{"compound": "non-crystalline In2O3", "system": "9 non-hydroxyl O atoms (those within 4 Å of the defect) at interstitial H (charge -1; as a hydroxyl; nearest metals In at 2.4 Å, In at 2.6 Å, In at 2.6 Å, In at 2.9 Å and In at 2.9 Å)", "method": "r2SCAN", "remark": "not checked against measurements; a learned potential made the glass; it may ionize in a larger cell; metals trap two of the electrons, and in HSE06 such forms are almost never as stable as charge +1; includes a lasting rearrangement of the glass; without the cell's charged background, about 0.2 eV higher per unit of positive charge", "site-averaged initial-state O 1s CLBE shift relative to the same sites without the defect [eV]": -0.08}
{"compound": "ferroelectric o-phase (Pca21) HfO2 (111) layer between two grounded Ru (0001) contacts", "system": "6 cation planes thick, hcp Ru strained to fit the film, abrupt single-domain model, polarization counted from cubic fluorite, with 1/2 O removed and 1/2 N added for each outermost cation at its top interface, polarized toward the top interface", "method": "RPBE on r2SCAN+rVV10 geometries", "remark": "not checked against measurements", "out-of-plane E-field in the film (negative if depolarizing) [MV/cm]": -0.7}
{"compound": "rhombohedral perovskite LaAlO3", "system": "interstitial Cl atom", "method": "HSE06", "remark": "a lower state may be missing; r2SCAN misplaces the host's 4f levels; the carriers may be the host's own; a charge may not be stable; the host's gap may be too narrow; the guest may have taken a host atom's site; this method missed its lab check", "E(2+/1+) - E_VBM [eV]": 0.42, "E_CBM - E(2+/1+) [eV]": 5.06}
{"compound": "AlN(0001) with 0.75 ML OH and 0.25 ML H2O on the top-layer Al atoms", "system": "band of the O-H stretch of weakly hydrogen-bonded OH bonded to Al (the lower in wavenumber of 2 such; 6 modes per cell), computational cell 1.0 nm² in area", "method": "PBEsol", "remark": "not checked against measurements; the slab has an unscreened polarization field; rough, from few k-points", "IR intensity per cell summed over both in-plane directions [km/mol]": 1300}
{"compound": "cubic Y2O3", "space_group": "Ia-3", "system": "interstitial Mn", "method": "DD-RSH-CAM", "remark": "a lower state may be missing; less sure for a partly filled d or f shell; the host's gap may be too wide; this method missed its lab check", "E(4+/3+) - E_VBM [eV]": 1.44, "E_CBM - E(4+/3+) [eV]": 5.64, "E(3+/2+) - E_VBM [eV]": 2.38, "E_CBM - E(3+/2+) [eV]": 4.71, "E(2+/1+) - E_VBM [eV]": 5.82, "E_CBM - E(2+/1+) [eV]": 1.26}
{"compound": "hydroxylated wurtzite ZnO(0001), with 5.6 bridging OH per nm²", "system": "reaction O-H* + BCl3 → O-BCl2* + HCl (first ligand exchange), 1.08 nm² cell", "method": "r2SCAN+rVV10", "remark": "other bonds change too; the polar slab has an unscreened field; the saddle may be that of another motion", "zero-point correction to the activation barrier (from an intermediate) [eV]": -0.15, "zero-point energy correction to the transition-state energy relative to the separated reactants [eV]": -0.06}
{"compound": "Pca2₁ Hf0.5Zr0.5O2 with 12.5% La on cation sites, compensated by vacancies on 3.12% of O sites", "system": "+2% biaxial strain relative to the polar phase's (001) plane, lowest-energy orientation for this phase, one Hf14Zr14La4O62 SQS cell", "method": "LDA", "remark": "not checked against measurements; the best-oriented polar phase is strongly distorted", "shortest pseudocubic lattice parameter [angstrom]": 5.010, "intermediate pseudocubic lattice parameter [angstrom]": 5.169, "largest pseudocubic lattice parameter [angstrom]": 5.332}
{"compound": "hexagonal GeO2", "system": "F–Y defect pair (F_O–Y_Ge), charge -1, spin 1/2, about C1 symmetry, nucleus: Ge with 3 O at 1.77 to 1.79 Å, with the most spin", "method": "PBEsol on HSE06 geometries", "remark": "this charge is never the stable one", "e²qQ/h of ⁷³Ge [MHz]": 17.5, "site spin magnetisation (Voronoi-cell integration) [electrons]": 0.402}
{"compound": "Mo(CH2CHCH2)Cp(CO)2 adsorbed on Mo(321) precovered with 10.8 NH per nm²", "system": "slab area 1.67 × 10⁻¹⁴ cm² per cell", "method": "optB88-vdW//rev-vdW-DF2", "remark": "the same calculation in rev-vdW-DF2 missed its lab check on clean surfaces; an adsorbed state may be short-lived; it may split as it lands; an adsorbate's ring lies on the surface, and has nearly left its metal; it binds differently on the clean surface", "change in adsorption energy relative to the clean surface (positive = weaker binding) [eV]": 4.32}
{"compound": "amorphous indium zinc oxide with an atomic In:Zn ratio of 1:3", "system": "O atom (bonded to 4 Zn at 1.89 to 2.04 Å), pristine, quenched model 7", "method": "HSE06 on r2SCAN geometries", "remark": "such values missed their lab check; a learned potential made the glass", "¹⁷O quadrupolar coupling constant C_Q [MHz]": 3.88}
{"compound": "hydroxylated anatase TiO2(001), with 4.7 terminal OH per nm²", "system": "reaction OH* + H2O2 → OOH* + H2O (surface group's replacement), 1.28 nm² cell", "method": "rev-vdW-DF2//r2SCAN+rVV10", "remark": "not checked against measurements", "energy of adsorption before reaction, with negative values for bound states [eV]": -0.81, "E_rxn (separated products vs. separated reactants) [eV]": 0.00, "E_rxn at the most stable site found (separated products vs. separated reactants) [eV]": -0.28, "pre-desorption reaction energy, from separated reactants to adsorbed products [eV]": -0.52, "desorption energy E_des (gaseous product) [eV]": 0.52}
{"compound": "added cobalt atom in amorphous silicon oxycarbide with 9% C and no H", "system": "q = 0, ensemble mean over amorphous models, lowest-energy site in each", "method": "HSE06 on r2SCAN geometries", "remark": "not checked against measurements; the glass is a bond-switching model", "solution energy relative to an isolated Co atom [eV]": -1.69}